We ran r2SCAN meta-GGA on Au1 Sb2 Y1 (P4/nmm) and found that its bulk modulus B0 is 77 GPa. We ran r2SCAN meta-GGA on Ag1 In1 (Pnma) and found that its bulk modulus B0 is 68 GPa. We ran r2SCAN meta-GGA on Mn1 Ru2 Sb1 (Fm-3m) and found that its bulk modulus B0 is 211 GPa. We ran r2SCAN meta-GGA on Cs1 S1 Te2 Y1 Zn1 (Cmcm) and found that its bulk modulus B0 is 25 GPa. When Cs2AuICl6 (P21/c) is calculated with r2SCAN+rVV10, the bulk modulus B0 is 14 GPa. When Lu1 Sb1 Te1 (P4/nmm) is calculated with r2SCAN meta-GGA, the bulk modulus B0 is 67 GPa. We ran r2SCAN meta-GGA on B2 Gd1 W1 (C2/m) and found that its bulk modulus B0 is 169 GPa. We ran r2SCAN meta-GGA on As1 Au1 Ca1 (P63/mmc) and found that its bulk modulus B0 is 69 GPa. We ran r2SCAN meta-GGA on Ga4 Lu1 Yb1 (P-3m1) and found that its bulk modulus B0 is 67 GPa. When KHgAs (P63/mmc) is calculated with r2SCAN+rVV10, the bulk modulus B0 is 32 GPa. We ran r2SCAN meta-GGA on Ag1 Au3 Sn1 (P21/m) (nonmagnetic calculation) and found that its bulk modulus B0 is 107 GPa. When Cl1 I4 Na5 (Cmc21) is calculated with DFT (PBE), the bulk modulus B0 is 15 GPa.